the (10-10) Sc3Ru2NiSn3 surface (space group P-62m) (19.2 Å thick) was studied in HSE06, where its density of states within about 0.2 eV of the Fermi level equals 0.595 states/eV per atom.
Within r2SCAN+SOC, the (11-20) Ti3TaIn2C2 surface (space group P3m1) (4.7 Å thick) is found to have a density of states within about 0.2 eV of the Fermi level of 0.668 states/eV per atom.
Within TM, a (001) film of MoNiB2 (about 13 Å thick (on the ordered crystal's own axes)) is found to have a density of states within about 0.2 eV of the Fermi level of 0.313 states/eV per atom.
the (0001) Mg4IrCu2 surface (space group R-3m) (7.0 Å thick) was studied in LDA, where its density of states within about 0.2 eV of the Fermi level equals 0.627 states/eV per atom.
Within HSE03, the (110) AgCu7 surface (space group P4/mmm) (9.2 Å thick) is found to have a density of states within about 0.2 eV of the Fermi level of 0.228 states/eV per atom.
Within HSEsol, the (100) surface of La2Ni2Au (space group Cmmm) (7.8 Å film) is found to have a density of states within about 0.2 eV of the Fermi level of 0.554 states/eV per atom.
Mg3ZnAl (space group C2/m) was studied in r2SCAN+D3(BJ), where its density of states within about 0.2 eV of the Fermi level equals 0.293 states/eV per atom.
the (001) Pt4Sn surface (space group Imma) (14.7 Å thick) was studied in HSE06, where its density of states within about 0.2 eV of the Fermi level equals 0.590 states/eV per atom.
Within r2SCAN, the (10-10) Ca3Au2AgIn3 surface (space group P-62m) (20.5 Å thick) (remark: doubtful) is found to have a density of states within about 0.2 eV of the Fermi level of 0.432 states/eV per atom.
the (10-11) AlB2-type ZrB2 surface (space group P6/mmm) (12.9 Å thick) was studied in r2SCAN+SOC, where its density of states within about 0.2 eV of the Fermi level equals 0.204 states/eV per atom.
Within HSE06, the (10-10) YAgSn surface (space group P63mc) (4.0 Å thick) is found to have a density of states within about 0.2 eV of the Fermi level of 0.376 states/eV per atom.
Within HSE06, the (110) CoPt2Ge4 surface (space group C2/m) (9.5 Å thick) is found to have a density of states within about 0.2 eV of the Fermi level of 0.245 states/eV per atom.
CaTcF6 (space group Fm-3m) was studied in LDA, where its density of states within about 0.2 eV of the Fermi level equals 1.814 states/eV per atom.
Mg4MnPd5 (space group P4/mmm) was studied in r2SCAN+rVV10 (remark: not the ground state; doubtful), where its density of states within about 0.2 eV of the Fermi level equals 0.297 states/eV per atom.
Within HSE06, the (10-10) MoCr2 surface (space group P63/mmc) (12.4 Å thick) is found to have a density of states within about 0.2 eV of the Fermi level of 0.729 states/eV per atom.
Within PBEsol, the (101) surface of VSn2 (space group I4/mcm) (6.2 Å film) is found to have a density of states within about 0.2 eV of the Fermi level of 0.593 states/eV per atom, a spin polarisation near the Fermi level of -15.01 % and a largest spin moment on one atom of 0.704 μB.
Within MS-PBEl, the (110) TaPdZn2 surface (space group P4/mmm) (4.1 Å thick) (remark: doubtful: the k-mesh, or the interpolation on it, may be too coarse) is found to have a density of states within about 0.2 eV of the Fermi level of 0.732 states/eV per atom.
Within HSE06, a (110) film of Ni4Zn (about 12 Å thick ({210} on the underlying cubic axes)) is found to have a density of states within about 0.2 eV of the Fermi level of 0.276 states/eV per atom, a spin polarisation near the Fermi level of -3.45 % and a largest spin moment on one atom of 0.976 μB.
A (010) film of Rh3CuZn2 (about 13 Å thick ({110} on the underlying cubic axes)) was studied in AM05, where its density of states within about 0.2 eV of the Fermi level equals 1.320 states/eV per atom.
The (11-20) surface of Au2AgCuIn (space group R3m) (5.9 Å film) was studied in HSE06 (remark: doubtful), where its density of states within about 0.2 eV of the Fermi level equals 0.236 states/eV per atom.
A sheet of NbSnS2Se2 (space group C2/m) (N = 2 layers) was studied in LDA, where its density of states within about 0.2 eV of the Fermi level equals 0.445 states/eV per atom.
Within HSE06, the (100) Fe10Si surface (space group C2/m) (14.9 Å thick) is found to have a density of states within about 0.2 eV of the Fermi level of 0.333 states/eV per atom, a spin polarisation near the Fermi level of -20.97 % and a largest spin moment on one atom of 3.279 μB.
the (001) Au2Cu surface (space group I4/mmm) (11.0 Å thick) was studied in AM05, where its density of states within about 0.2 eV of the Fermi level equals 0.257 states/eV per atom.
Within v2-sregTM, the (101) surface of Mg2Pt4Pd2B (space group I4/mmm) (4.6 Å film) is found to have a density of states within about 0.2 eV of the Fermi level of 0.689 states/eV per atom.